Calculated properties

Formula	Symmetry	Theory	Smallest direct gap from quasiparticle self-consistent GW [eV]
Ga5As3Te3	Pmm2	QSGW	0.79
InTeS	P21/c	QSGW	1.37